At the r²SCAN level, intermetallic TiRhPdIn (No. 119) shows a real part ε1 of the complex permittivity for 633 nm light of 9.5 and an imaginary part of the relative permittivity at 633 nm of 24.
According to r²SCAN, MgHfAgIn (P4mm) has a real part ε1 of the complex permittivity for 633 nm light of -0.14 and an imaginary part of the relative permittivity at 633 nm of 26.
At the r²SCAN level, lanthanum gallium antimonide (La8Ga2Sb) (No. 12) shows a real part ε1 of the complex permittivity for 633 nm light of -8.1 and an imaginary part of the relative permittivity at 633 nm of 24.
At the r²SCAN level, magnesium iridium boride (MgIrB) (No. 180) shows a real part ε1 of the complex permittivity for 633 nm light of 12 and an imaginary part of the relative permittivity at 633 nm of 17.
At the r²SCAN level, intermetallic Rh6GaAl5 (No. 65) shows a real part ε1 of the complex permittivity for 633 nm light of 1.5 and an imaginary part of the relative permittivity at 633 nm of 14.
According to r²SCAN, intermetallic NdZn5 (No. 191) has a real part ε1 of the complex permittivity for 633 nm light of 5.4 and an imaginary part of the relative permittivity at 633 nm of 25.
According to r²SCAN, intermetallic Zr4TaIn3 (No. 139) has a real part ε1 of the complex permittivity for 633 nm light of 3.7 and an imaginary part of the relative permittivity at 633 nm of 29.
At the r²SCAN level, intermetallic Pd3Ga2 (No. 139) shows a real part ε1 of the complex permittivity for 633 nm light of -7.9 and an imaginary part of the relative permittivity at 633 nm of 7.3.
According to r²SCAN, CuMgSbSe3 (No. 11) has a real part ε1 of the complex permittivity for 633 nm light of 17 and an imaginary part of the relative permittivity at 633 nm of 3.9.
According to r²SCAN, intermetallic MgZn2Ga (No. 63) has a real part ε1 of the complex permittivity for 633 nm light of -8.2 and an imaginary part of the relative permittivity at 633 nm of 50.
According to r²SCAN, Ni5SiBi (P4/mmm) has a real part ε1 of the complex permittivity for 633 nm light of -7.1 and an imaginary part of the relative permittivity at 633 nm of 17.
At the r²SCAN level, intermetallic BaMgRhZn2 (No. 123) shows a real part ε1 of the complex permittivity for 633 nm light of 6.2 and an imaginary part of the relative permittivity at 633 nm of 11.